Calculated properties

Q: What does DFT (PBE) give for a 2D sheet of MoTe2 (remark: without LO-TO splitting)?
A: The highest zone-center phonon frequency is 285 cm-1.

Task: estimate the HSE06@PBE result for monoclinic In2GaAl3N6 [Cm, #8] (+0.75% biaxial strain in the (001) plane).
Answer: theoretical smallest direct gap 2.524 eV

Task: estimate the mBJ result for monoclinic Mg3ZnO4 [C2/m, #12] (+0.5% biaxial strain in the (001) plane).
Answer: theoretical smallest direct gap 5.245 eV

Q: What does RPBE give for ZrVN2 [P-3m1] (-4.5% biaxial strain in the (0001) plane)?
A: The density of states within about 0.2 eV of the Fermi level is 0.661 states/eV per atom, the mean Fermi velocity is 3.283 10⁵ m/s, the energy relative to the unstrained cell is 51.97 meV/atom and the mean in-plane stress, positive in tension is -14.47 GPa.

Task: estimate the DFT (PBEsol) result for orthorhombic NiPdGe2 [Pmn21, #31] (-3% biaxial strain in the (001) plane).
Answer: volume 14.2 Å³/atom

Task: estimate the r²SCAN+D3(BJ) result for hexagonal GaN [P63/mmc, #194].
Answer: theoretical smallest direct gap 1.826 eV
Measurements on GaN (hexagonal, P63mc) find a band gap of 3.4 eV.

Task: estimate the PET-OMat-S (machine-learned potential) result for orthorhombic YHf2Ta [Pmm2, #25].
Answer: volume 23.0 Å³/atom

Q: What does SCAN give for monoclinic TiTaNbN3 [C2, #5]?
A: The density of states within about 0.4 eV of the Fermi level is 0.395 states/eV per atom.

Task: estimate the DFT (PBE) result for monoclinic BiSb [P21/m, #11] (-2% uniaxial strain along [001]).
Answer: volume 34.1 Å³/atom

Task: estimate the EAM (force field) result for tetragonal TiTaW2Mo4 [P4/mmm, #123] (+2.25% biaxial strain in the (001) plane).
Answer: energy relative to the unstrained cell 19.89 meV/atom and mean in-plane stress, positive in tension 8.521 GPa

Q: What does PET-OMat-S (machine-learned potential) give for tetragonal TaWS8 [P422, #89]?
A: The volume is 18.3 Å³/atom.

Task: estimate the DFT (PBEsol) result for Cu3Au-type TiPt3 (-0.5% biaxial strain in the (110) plane).
Answer: mean Fermi velocity 2.772 10⁵ m/s, energy relative to the unstrained cell 1.205 meV/atom and mean in-plane stress, positive in tension -2.491 GPa

Q: What does DFT (PBEsol) give for orthorhombic LuYIn2O6 [Imm2, #44]?
A: The hole mass (harmonic mean over directions) is 1.321 m_e.

Q: What does DFT (r2SCAN) give for Tl2Co2O3 [P43212]?
A: The net magnetic moment is 0.00 μB/atom.

Task: estimate the PBE+D3(BJ) result for rhombohedral Bi2TeI [R-3m, #166] (-1.2% biaxial strain in the (0001) plane).
Answer: strain normal to the (0001) plane 1.488 %

Task: estimate the DFT-LDA result for orthorhombic CoVO4 [Cmmm, #65].
Answer: density of states within about 0.2 eV of the Fermi level 0.544 states/eV per atom

Task: estimate the PBEsol+U result for monoclinic Ti3GeO8 [P2, #3].
Answer: mean electron effective mass 1.37 m_e

Task: estimate the DFT (PBEsol) result for trigonal B3N2P [P3m1, #156].
Answer: lattice constant a 2.763 Å, lattice constant c 6.936 Å, density 3.310 g/cm³ and mean distance to the nearest neighbour 1.620 Å

Q: What does DFT (PBEsol) give for Sn2TiGeS4Se4 [C2]?
A: The formation energy is -0.45 eV/atom.

Task: estimate the PET-OMAD-S (machine-learned potential) result for trigonal ScInAlN3 [P-3m1, #164].
Answer: lowest optical phonon at the zone centre (negative if imaginary) 85.16 cm⁻¹

Q: What does DFT (r2SCAN) give for monoclinic KLiMn3O6 [C2, #5] (at 12 GPa)?
A: The largest spin moment on one atom is 3.564 μB.

Q: What does AM05 give for monoclinic Cd4SSe3 [Cm, #8] (+3% uniaxial strain along [010], other dimensions held)?
A: The energy relative to the unstrained cell is 5.429 meV/atom and the uniaxial stress, positive in tension is 2.127 GPa.

Q: What does DFT (PBEsol) give for tetragonal LuSi2NbO8 [I-4m2, #119]?
A: The lowest optical phonon at the zone centre (negative if imaginary) is 120.8 cm⁻¹, the mean electronic relative permittivity is 4.463, the long-wavelength refractive index (mean over directions) is 2.112 and the birefringence (extraordinary less ordinary index) is 0.087.

Task: estimate the DFT (PBE) result for trigonal CoAgAl [P3m1, #156] (+2.4% biaxial strain in the (0001) plane).
Answer: lattice constant a 2.873 Å, lattice constant c 6.282 Å, density 7.168 g/cm³, mean distance to the nearest neighbour 2.543 Å, shortest distance from Ag to its first shell of neighbours 2.768 Å and longest distance from Ag to its first shell of neighbours 2.873 Å

Q: What does MEAM (force field) give for CoFe [P-6m2] (+1% uniaxial strain along [0001])?
A: The energy relative to the unstrained cell is 1.048 meV/atom and the uniaxial stress, positive in tension is 2.935 GPa.

Task: estimate the PW91 result for rhombohedral ScGaO3 [R3c, #161].
Answer: theoretical band gap 3.95 eV

Task: estimate the HSE06@PBE result for sphalerite ZnSe (-2% biaxial strain in the (001) plane).
Answer: theoretical band gap 2.38 eV
Experimentally, unstrained ZnSe (zincblende, F-43m) has a band gap of 2.7 eV (298 K).

Task: estimate the DFT (r2SCAN) result for monoclinic Si5GeP8 [Pm, #6] (+1.5% biaxial strain in the (010) plane).
Answer: density of states within about 0.4 eV of the Fermi level 0.119 states/eV per atom

Q: What does PW91 give for PbZn2PSb [P4mm] (at 2 GPa)?
A: The density of states within about 0.2 eV of the Fermi level is 0.402 states/eV per atom.

Task: estimate the DFT (r2SCAN) result for hexagonal SiGe [P63/mmc, #194].
Answer: density of states within about 0.2 eV of the Fermi level 0.335 states/eV per atom and mean Fermi velocity 11.82 10⁵ m/s

Q: What does optB88-vdW give for MnPtNi6 [P4/mmm]?
A: The net magnetic moment is 0.84 μB/atom.

Task: estimate the DFT (PBEsol) result for rhombohedral Al3GaO6 [R3, #146].
Answer: formation energy -2.85 eV/atom